| compound | system | theory | remark | result |
|---|---|---|---|---|
| amorphous In-Zn-O with In:Zn = 1:1 | In atom (bonded to 6 O; 3.98 Å from the defect) at an O vacancy (charge +2; the missing O was bonded to 4 In; nearest metals In at 2.2 Å, In at 2.3 Å, In at 2.4 Å, In at 2.8 Å and Zn at 3.2 Å) | LAK on r2SCAN geometries | such values missed their lab check, which had only other elements; a learned potential made the glass | indium-115 quadrupolar coupling C_Q -95 MHz |
| uncoated GaN(10-10) substrate | ordered monolayer of the phosphonic acid C6H2F5O3P (R-PO(OH)2 → RPO3H* + H*, R = pentafluorophenyl, H* on a surface anion), coverage 2.43 molecules nm⁻², 2 per surface cell | rev-vdW-DF2 | protons moved, so the layer isn't quite the equation's product | mean number of adsorbate–substrate bonds 2 per molecule; mean bonding distance between oxygen in the molecule and gallium in the surface 1.86 Å |
| (0001)-oriented α-Al2O3 with a hydroxylated surface (15.3 bridging OH sites/nm²) | band of the antisymmetric Si-C stretch of CH3 bonded to Si (mixed with the Al-O stretch of OH bonded to two Al; rock of CH3 bonded to Si; 2 modes per cell) at the reacting site after the step O-H* + SiMe3(NMe2) → O-SiMe3* + HNMe2, slab model with a cell area of 1.4 nm² | r2SCAN+rVV10 | the product may have lower forms | average length of the stretching bonds 1.879 Å; Cartesian IFC between the bonded atoms in the bond direction 14.0 eV/Å²; share of the assigned vibration in the band 50 % |
| Sn at the Σ3 (112)[1-10] symmetric tilt grain boundary (coherent twin) in bcc W | substituting for W, 2.71 solute atoms per nm² | PBEsol + Landauer transport | the same calculation in r2SCAN missed its lab check on pure metals' clean boundaries; may not be converged | additional specific resistance due to the solute 0.495 fΩ m²; Sharvin-corrected specific resistance 1.46 fΩ m²; mean electron reflection probability 57.4 %; Landauer conductance per unit area 0.3931 ×10¹⁵ S/m² |
| amorphous In-Ga-O with In:Ga = 1:5 | O atom (of a hydroxyl; neighbours Ga at 1.91 Å (which has 4 O), Ga at 1.95 Å (5 O); H at 0.992 Å; 0.99 Å from the defect) at interstitial H (charge +1; as a hydroxyl; nearest metals Ga at 2.3 Å, Ga at 2.5 Å, Ga at 2.6 Å, Ga at 2.7 Å and Ga at 2.9 Å) | LAK on r2SCAN geometries | such values missed their lab check; a learned potential made the glass | ¹⁷O quadrupole coupling C_Q (eQV_zz/h) 6.19 MHz; η_Q 0.80 |
| cubic Y2O3 | pair made of an oxygen vacancy and hafnium incorporated on the yttrium sublattice (V(O)–Hf(Y)), net charge +1, at the Y lattice position having 6 O atoms 2.25 to 2.33 Å away | DFT (r2SCAN) | the vacancy's electrons may be shared out unevenly | q_Bader(O) for one atom 3.3 Å from the defect center -1.47 e; q_Bader(Y) for one atom 3.6 Å from the defect center 2.20 e; O Bader charge (mean of 2 atoms, 3.6 Å from defect centre) -1.48 e; q_Bader(O) for one atom 3.8 Å from the defect center -1.47 e; q_Bader(Y) for one atom 3.9 Å from the defect center 2.20 e; Y Bader charge (mean of 2 atoms, 4.0 Å from defect centre) 2.21 e |
| freestanding (101)-oriented tetragonal Hf0.5Zr0.5O2 (P42/nmc) thin film with a thickness of 6 cation layers | orientation referred to a 3.6 × 3.6 × 5.2 Å cell, alternate Hf and Zr planes, clean slab, 2 Sm replacing Hf and 1 O vacancy per 45 Å² lateral cell, dopants at the surface cation layer | one-shot HSE06 on r2SCAN+rVV10 orbitals and geometries | not checked against measurements; the doped film is only metastable | E_sol(Sm), bixbyite Sm2O3 consumed, monoclinic HfO2 released -1.043 eV per Sm |
| tungsten substituting for gallium near the interface of amorphous Al2O3 on amorphous InGaZnO4 | a-InGaZnO4 side, 0.6 Å from interface 2, site with 5 O nearest neighbors | DFT (r2SCAN) | one site in one model; one charge is only metastable; the glass itself may hold the carrier; not converged with the cell's size; an unsure charge correction | +3/+2 trap level above the valence band edge of amorphous InGaZnO4 2.20 eV |